* Al2GeAs (P-4m2): G0W0@r²SCAN excited-electron lifetime at 2 eV from one-shot GW 22.1 fs, inelastic mean free path (IMFP) of 2 eV electrons from G₀W₀ 12.2 nm, inelastic mean free path (IMFP) of 5 eV electrons from G₀W₀ 2.2 nm, G0W0 hole lifetime at 2 eV 3.3 fs, G0W0 hole inelastic mean free path at 2 eV 1.7 nm
* β-PbF2: hybrid DFT (HSE06) calculated VBM–CBM gap 5.73 eV [experiment: band gap = 5.0 eV (CaF2 type, approximate)]
* tetragonal Th-Rh-Zn compound ThRh2Zn (P4/mmm, no. 123): DFT (PBEsol) mean atomic volume 17.3 Å^3/atom
* hexagonal SiC (P63, no. 173), (0001) face: DFT (r2SCAN) (remark: may be polar) surface energy per unit area 2.12 J/m^2 [experiment: SiC (phase not stated): mean surface energy = 2.8 J/m² (ceramic)]
* tetragonal platinum iridium oxide (PtIr2O6) (P42/mnm, no. 136): DFT (PBEsol) volumetric mass density 11.74 g/cm³, density of states at the Fermi level 0.61 per eV per atom
* FeZn7 (Fm-3m), (111) surface: DFT (r2SCAN) surface energy per unit area 0.80 J/m^2
* trigonal lead beryllium oxide (PbBe15O16) (P3, no. 143): hybrid DFT (HSE06) calculated VBM–CBM gap 5.08 eV
* rhombohedral scandium zirconium nitride (Sc5Zr3N8) (R-3m, no. 166): DFT (r2SCAN) volumetric mass density 5.45 g/cm³, energy relative to the most stable decomposition products 3 meV atom⁻¹, atomization energy per atom 6.85 eV atom⁻¹, density of states at the Fermi level 0.21 per eV per atom